Computed values

NbLiS3 [No. 12], pressurized to 16 GPa by PET-OMAD-S (machine-learned potential) -> enthalpy relative to the R-3c structure -217.3 meV/atom
Sc2O3 [R-3], at 4 GPa by PBEsol -> enthalpy relative to the R-3c structure 66.16 meV/atom